Pt on Hf's site in amorphous Hf41Si11N48, mean over sites; DFT-r2SCAN (remark: not checked against measurements; a learned potential made the glass; some hops differ from the host atom's; some hops don't start from their lowest state; some hops end in hardly any well; sites were chosen for an easy hop of the host's atom); ΔE$_{a}$ vs Hf self-diffusion, vacancy hop (barrier difference − binding): -0.01 eV